Calculated properties

According to PBEsol, FeAlO4 (P21/c) (remark: not the ground state) has a formation enthalpy of -1.91 eV atom⁻¹.
According to PBEsol, Pb4Zn2Se3Te3 (C2/m) (at 3 GPa) has a mean atomic volume of 25.8 Å³/atom.